- Nb13Au3 in Pmmm, neutral carbon interstitial, 32-atom simulation cell: GGA-PBEsol density of states within about 0.4 eV of the Fermi level 0.978 states/eV per atom
- SrCoNiP2 (100) in I-4m2, slab thickness = 5.7 Å: GGA-PBEsol work function 3.76 eV
- LiYF4 in I41/a, (101) surface, 9.3 Å film: BEEF-vdW (remark: doubtful: it includes the strain energy of another functional's geometry) surface energy 1.00 J/m²
- CaSiN2 in I-42d, (110) surface, 7.4 Å film: HSEsol electron affinity 1.39 eV
- Pb2CdSTe2 in P-3m1: GGA-PBEsol bulk modulus 53 GPa
- Ga4AlP4As in I-4m2, neutral antisite aluminum on the arsenic sublattice, 50-atom simulation cell: HISS calculated widest gap near the Fermi level 0.915 eV, calculated gap between filled and empty levels 0.759 eV, net spin moment of the cell 2 μB, largest spin moment on one atom 0.297 μB
- TiW2 in I4/mmm, (100) surface, 11.0 Å film: r²SCAN work function 3.92 eV
- Mg2Rh5GaB2 in P4/mbm, gallium-site cadmium, 1 in every 4 substituted: MS-PBEl density of states within about 0.4 eV of the Fermi level 0.288 states/eV per atom
- Ge6S3SeTe2 in Pm, neutral missing tellurium atom (site 2 of 2), 24 atoms per supercell, pure elements as reference: r²SCAN (remark: doubtful: it includes the strain energy of another functional's geometry) formation energy 1.60 eV
- In4NAs3 in P-4m2, Si substituting for N, 1 in 4: HSE calculated gap between filled and empty levels 0.000 eV
- Nb6WIr in Amm2, neutral hydrogen interstitial, 32-atom simulation cell: HSE density of states within about 0.4 eV of the Fermi level 0.524 states/eV per atom
- TiTaIr2 (110) in P4/mmm, slab thickness = 10.2 Å: HISS work function 4.64 eV